Calculations on the band of the Si-O stretch of OH bonded to Si (the higher in wavenumber of 2 such; one mode per cell) at the reacting site after the step Mg-O-H* + Hf(NMe2)4 → Mg-O-Hf(NMe2)3* + HNMe2 (earlier: MgCp2 binds at O-H and loses Cp as CpH, then H2O replaces the grafted group's Cp with OH, releasing CpH) on α-cristobalite SiO2(101) with 4.9 single silanols per nm² (1.6 nm² cell) with rev-vdW-DF2 (remark: such values missed their lab check in r2SCAN+rVV10; the product may have lower forms) yield a wave number (harmonic) of 962 cm-1.